Si-terminated MoSi2(10-11) slab (hexagonal bulk structure) with CH3C(CH)CH3 adsorbed; r2SCAN+rVV10//rev-vdW-DF2 (remark: the same calculation in rev-vdW-DF2 missed its lab check); formation energy ΔEf with respect to gaseous CH4 and H2: 2.91 eV
RhO(acac)(ads) on Rh(111), acac: acetylacetonate; rev-vdW-DF2 (remark: this method missed its lab check); formation energy referenced to solid Rh and gas-phase CH4, H2O and H2: 5.45 eV